Task: estimate the transition-state theory on optB88-vdW//r²SCAN+rVV10 result for the reaction Ru(PhEt)(Et-chd·H)* + H2 → RuH(PhEt)* + Et-chd·H2 on a-SiO2 surface terminated by OH (4.1 nm⁻²), with Ru(PhEt)(Et-chd) anchored through Ru to the O of a surface O-H group whose H has moved to the Et-chd ligand (supercell area 1.45 nm², p_gas = 10 Pa) (remark: not checked against measurements; one patch of a glass that a learned potential made; the precursor's own reaction is doubtful; the slab has a lower form).
Answer: −k_B d ln k_des/d(1/T) of the gaseous product at 250 °C 0.79 eV and log10 of the desorption rate constant of the gaseous product in s⁻¹ at 250 °C 9.8